Calculations on Mo5Ge3 (100) on top of Zr (10-10) with r2SCAN+rVV10 yield a separation work of 3.55 J/m2, a shortest nearest-neighbour distance across the interface of 2.60 Å and a contact potential of 0.21 eV.
Calculations on the Hf0.8Ga0.2O1.9/GaN heterojunction with r2SCAN with hybrid band edges (remark: a learned potential made the glass; this method failed a lab check: barrier for electrons) yield a conduction-band offset (Hf0.8Ga0.2O1.9 minus GaN) of 1.573 eV.
Calculations on Pmn21 Ag3PS4(110) on R-3m RbLuSe2(10-11) with r2SCAN+rVV10 with HSE06 band edges yield a valence-band offset (Ag3PS4 minus RbLuSe2) of -0.82 eV and a conduction-band offset (Ag3PS4 minus RbLuSe2) of -1.18 eV.
Calculations on Ta2Si on InGaP2(001) with r2SCAN with HSE06 band edges (remark: this method failed its lab check) yield a ΦBn of 0.74 eV and a ΦBp of 0.99 eV.
Calculations on a Hf2Au/c-BN (110) Schottky contact with r2SCAN with HSE06 band edges (remark: this method failed its lab check) yield a ΦBn of 3.13 eV and a ΦBp of 2.65 eV.
With r2SCAN meta-GGA, we obtain for a ZrPd3/Ga2AsSb (001) Schottky contact a specific interfacial energy of 0.86 J/m2.
Calculations on a Zr2Si/Si (111) Schottky contact, with segregated Pd with r2SCAN meta-GGA yield a specific interfacial energy of 0.40 J/m2.
With r2SCAN meta-GGA, we obtain for ScPd2Ga on O-terminated diamond(001) a specific interfacial energy of -2.67 J/m2.